Simulation summary

GaNbC2 (P63mc), (10-10) surface, 14.9 Å film by DFT (PBEsol) => CBM depth below vacuum 3.13 eV
tetragonal AuPS4(100) (I-4), 13.1 Å film by DFT (PBEsol) => CBM depth below vacuum 5.02 eV
Janus PtSSe (P3m1), sheet, 1 layer by rev-vdW-DF2 (remark: doubtful) => CBM depth below vacuum 5.03 eV
monoclinic Sn2SSe3 (P2_1/m), two-dimensional structure, 2 layers by DFT (r2SCAN) => CBM depth below vacuum 5.20 eV